First-principles data

compound & symmetry & theory & CIE 1976 lightness & color coordinate a* & b* & CIELAB chroma C* \\
\hline
Ag2Sn3Se6 & C2/m & r2SCAN & 68 & 0.00 & 6 & 6 \\
Th7Ru3 & P63mc & r2SCAN & 85 & 0.00 & 5 & 5 \\
La2GaBi & Cmcm & r2SCAN+rVV10 & 71 & 1 & -1 & 1 \\
Ba4Zn3 & I4/mmm & r2SCAN+rVV10 & 78 & 1 & -2 & 2 \\